Simulation summary

According to r²SCAN, TiReS3Te (space group P3m1) has a N(E) within ~0.2 eV of E<sub>F</sub> of 0.674 states/eV per atom.
According to CHGNet 0.3.0 (machine-learned potential), La<sub>2</sub>TaAsO<sub>8</sub> (space group Cm, no. 8) (-3% isotropic strain within the (001) plane) has a strain energy E<sub>s</sub> of 9.118 meV/atom and a mean in-plane normal stress in the tension-positive convention of -3.524 GPa.